Formula	System	Functional	Remark	Total energy minus the combined energy of 0.25 CaTiO3 and 0.75 PbTiO3, each in the perovskite structure [meV per formula unit]
CaTiO3 (perovskite, 8 f.u. cell, 6 Pb in place of Ca)	1 SQS cell, stress = 0	r2SCAN+rVV10	not checked against measurements; functionals give different forms of the perovskite cell	66.0